MoW3O12 [Pm], -0.8% biaxial strain in the (001) plane
functional: GGA-PBEsol
remark: without LO-TO splitting
top optical phonon: 1044 cm⁻¹

ordered HfS<sub>1.5</sub>Se<sub>0.5</sub> [Pm]
functional: HSE06+D3
remark: without LO-TO splitting
top optical phonon: 328 cm⁻¹